crystal, space group, system, functional, remark, result
LiF(100) (Fm-3m)/Ba3TiS5(001) (I4/mcm) stack, -, -, r²SCAN+rVV10, -, W_sep 0.308 J/m2; shortest nearest-neighbour distance across the interface 2.40 Å; dipole-induced potential shift at the interface -0.476 eV
Ti6Sn2N, I4/mmm, -, r2SCAN meta-GGA, the magnetic order is undecided, maximum local magnetic moment 0.30 μB; magnetisation μ_0M 0.00 T; magnitude of the spin polarisation P at the Fermi energy 0.00 %; ferromagnetic stabilization energy relative to the lowest competing magnetic order -2.4 meV per magnetic atom
V3N2, R-3c, -, r²SCAN+rVV10, -, enthalpy of formation -1.2 eV per atom
ZnSe/Zn0.9375Mg0.0625S0.8125Se0.1875 grown on GaAs(110), -, -, HSE06+SOC, -, conduction-band offset (Zn0.9375Mg0.0625S0.8125Se0.1875 minus ZnSe) -0.0908 eV; valence-band offset (ZnSe minus Zn0.9375Mg0.0625S0.8125Se0.1875) 0.407 eV; computed E_g(ZnSe) 2.32 eV; computed E_g(Zn0.9375Mg0.0625S0.8125Se0.1875) 2.63 eV
Pt(111) (Fm-3m)/AlN(11-20) (P6_3mc) stack, -, -, r²SCAN+rVV10, this method failed a lab check: work of separation, W_sep 2.93 J/m2
TiW(100) (Fd-3m) [bcc (100)]/Lu2SiO5(10-1) (C2/c) stack, -, -, r²SCAN+rVV10, this method failed a lab check: work of separation, W_sep 1.70 J/m2
Li2O(111) (Fm-3m)/Te2O5(001) (P2_1) stack, -, -, r²SCAN+rVV10, -, W_sep 0.380 J/m2; shortest nearest-neighbour distance across the interface 1.99 Å; dipole-induced potential shift at the interface -1.36 eV
ZrO2(100) (P4_2/nmc)/V2MoO8(010) (Cmm2) stack, -, -, r²SCAN+rVV10 with HSE06 band edges, -, valence-band offset (ZrO2 minus V2MoO8) -0.419 eV; conduction-band offset (ZrO2 minus V2MoO8) 3.33 eV
TeO3, R-3c, partner: Ag(001), r²SCAN+rVV10, -, interfacial adhesion work W_adh with Ag(001) at the r²SCAN+rVV10 level 1.79 J/m2; r2SCAN+rVV10 wetting ratio with Ag(001) 0.70; γ_int with Ag(001) (r²SCAN+rVV10) 1.11 J/m2
ZnGa2GeP4, I-42m, -, r2SCAN meta-GGA, -, mass density 4.15 g/cm³; cohesive energy of the solid 3.47 eV per atom
TaAs2(20-1) (C2/m)/K2Te(110) (Fm-3m) stack, -, -, r²SCAN+rVV10, this method failed a lab check: work of separation, W_sep 0.610 J/m2
GaAs/ZnSe0.75Te0.25 on GaAs(110), -, -, HSE06+SOC, this method failed a lab check: barrier for electrons, conduction-band offset (ZnSe0.75Te0.25 minus GaAs) 0.168 eV
monolayer SiH stacked on monolayer HfS2, -, -, r²SCAN+rVV10 with HSE06 band edges, this method failed a lab check: barrier for holes, valence-band offset (HfS2 minus SiH) -1.35 eV
Al(100) (Fm-3m)/RbI(100) (Fm-3m) stack, -, -, r²SCAN+rVV10, -, shortest nearest-neighbour distance across the interface 3.33 Å; dipole-induced potential shift at the interface 0.632 eV
InAs1−xPx (x = 0.75)/InxGa1−xP (x = 0.9375) grown on InP(001), -, -, HSE06+SOC, -, conduction-band offset (In0.9375Ga0.0625P minus InAs0.25P0.75) 0.116 eV; valence-band offset (InAs0.25P0.75 minus In0.9375Ga0.0625P) 0.156 eV; computed E_g(InAs0.25P0.75) 1.09 eV; computed E_g(In0.9375Ga0.0625P) 1.36 eV
PbGeO3/NaSbO3 grown on NaSbO3(001), -, -, a dielectric-dependent hybrid+SOC, this method failed a lab check: barrier for electrons, conduction-band offset (NaSbO3 minus PbGeO3) 1.22 eV